According to RPBE//rev-vdW-DF2, Ru(CH2CHCHCH2)(CO)3 adsorbed on Ru(0001) precovered with 7.5 NH per nm² (1.59 nm² cell) (remark: the same calculation in rev-vdW-DF2 missed its lab check on clean surfaces; a ligand is bound by another atom than usual; the layer has a lower arrangement that the search missed; it binds differently on the clean surface) has a change in adsorption energy from the clean surface (positive if weaker) of 1.77 eV.

According to rev-vdW-DF2, Mo(CH2CHCH2)Cp(CO)2 adsorbed on Mo(321) precovered with 10.8 H per nm² (1.67 nm² cell) (remark: this method missed its lab check on clean surfaces; an adsorbate's ring lies on the surface, and has nearly left its metal; an adsorbed state may be short-lived) has a change in adsorption energy from the clean surface (positive if weaker) of 2.63 eV.